DFT results

Calculations on monoclinic GeP (space group C2/m) with r²SCAN+rVV10 yield a number of 4s electrons per germanium atom in filled states of 1.3, a VBM-referenced center of mass of the occupied Ge 4s partial DOS of -9.85 eV, a number of 4p electrons per germanium atom in filled states of 2.5, a number of 3p electrons per phosphorus atom in filled states of 3.5 and a VBM-referenced center of mass of the occupied P 3p partial DOS of -3.73 eV.